Computed values

When NiPdFe2 [P4/mmm, No. 123] ((001) biaxial strain, ε = -1.5%) is calculated with PBEsol, the electronic DOS in a window of about ±0.2 eV centered on the Fermi energy is 0.616 states/eV per atom, the spin polarisation in the vicinity of the Fermi level is -43.46 %, the largest local magnetic moment (spin contribution) is 2.720 μB, the E(ε) − E(0) is 5.971 meV/atom and the average in-plane stress (tensile positive) is -5.073 GPa.